Calculated properties

PBEsol on r2SCAN+rVV10 geometries gives a ferroelectric Pca2_1 Hf₀.₅Zr₀.₅O₂(001) film sandwiched between W(110) electrodes under short-circuit conditions (8 cation layers thick, ordered cation sublattice, bcc W matched to the film's in-plane cell, single-domain model with abrupt interfaces, polarization taken relative to cubic fluorite, Mo-substituted first electrode plane at the top interface, polarization pointing toward that interface) (remark: not checked against measurements) a shift of the top interface's electron barrier from the unmodified interface's of -0.37 eV.
RPBE on r2SCAN+rVV10 geometries gives a shorted capacitor of polar (Pca21) Hf0.5Zr0.5O2 (111) between Ru(0001) electrodes (6 cation planes thick, ordered alloy, hcp Ru strained to fit the film, abrupt single-domain model, polarization counted from cubic fluorite, with Mo in place of the metal of the electrode's first plane at its top interface, polarized toward the top interface) (remark: not checked against measurements) a shift of the top interface's electron barrier from the unmodified interface's of -0.66 eV.
r2SCAN+rVV10 predicts that a ferroelectric Pca2_1 Hf₀.₅Zr₀.₅O₂(001) film sandwiched between Mo(110) electrodes under short-circuit conditions (8 cation layers thick, ordered cation sublattice, bcc Mo matched to the film's in-plane cell, single-domain model with abrupt interfaces, polarization taken relative to cubic fluorite, Al-substituted first electrode plane at the top interface, polarization pointing toward that interface) (remark: not checked against measurements) has a shift of the top interface's electron barrier from the unmodified interface's of -0.97 eV.
r2SCAN+rVV10 predicts that a shorted capacitor of wurtzite Al0.67Sc0.33N (0001) between Mo(110) electrodes (8 cation planes thick, ordered alloy with zigzag chains of the rarer cation, bcc Mo strained to fit the film, abrupt single-domain model, with Nb in place of the metal of the electrode's first plane at its top interface, polarized toward the top interface) (remark: not checked against measurements) has a shift of the top interface's electron barrier from the unmodified interface's of -0.06 eV.